First-principles data

r²SCAN gives a Ga atom (bonded to 4 O; 2.92 Å from the defect) at interstitial H (charge +1; as a hydroxyl; nearest metals In at 2.5 Å, In at 2.7 Å, Ga at 2.7 Å, Ga at 2.9 Å and In at 3.1 Å) in amorphous InGaZnO4 (remark: not checked against measurements; a learned potential made the glass; without the cell's charged background, about 0.2 eV higher per unit of positive charge; with the core hole its sign may differ) an initial-state Ga 1s core-level binding energy shift relative to the Ga average in the defect-free film of 0.24 eV and an initial-state ΔBE(Ga 1s) vs. the same atom without the defect of 0.08 eV.